Simulation summary

DFT-r2SCAN gives ordered Hf<sub>0.5</sub>Ti<sub>0.5</sub>C in R-3m (-2.25% (0001) biaxial strain, out-of-plane dimension fixed) an average nearest-neighbor distance ⟨d<sub>NN</sub>⟩ of 2.195 angstrom, a shortest Hf–X distance (X in the first shell) of 2.251 angstrom and a maximum first-shell Hf–neighbour separation r<sub>max</sub> of 2.251 angstrom.

DFT-PBEsol gives Y<sub>3</sub>CdAlS<sub>7</sub> in P6<sub>3</sub> (+1.5% (0001) biaxial strain, out-of-plane dimension fixed) an average nearest-neighbor distance ⟨d<sub>NN</sub>⟩ of 2.498 angstrom, a shortest Al–X distance (X in the first shell) of 2.261 angstrom and a maximum first-shell Al–neighbour separation r<sub>max</sub> of 2.262 angstrom.

DFT-PBE predicts that Hf<sub>2</sub>ZrTiN<sub>4</sub> in Cm (+1.6% (001) biaxial strain, out-of-plane dimension fixed) has an average nearest-neighbor distance ⟨d<sub>NN</sub>⟩ of 2.234 angstrom, a shortest Zr–X distance (X in the first shell) of 2.246 angstrom and a maximum first-shell Zr–neighbour separation r<sub>max</sub> of 2.334 angstrom.

DFT-PBE gives a 2D sheet of Fe<sub>2</sub>AsI (uniaxial strain of -0.5% in the sheet plane, transverse to the shortest primitive vector) an average nearest-neighbor distance ⟨d<sub>NN</sub>⟩ of 2.512 angstrom, a thickness excluding van der Waals radii of 3.678 angstrom, a shortest I–X distance (X in the first shell) of 2.754 angstrom, a maximum first-shell I–neighbour separation r<sub>max</sub> of 2.754 angstrom and a transverse in-plane strain ε<sub>trans</sub> of 0.252 %.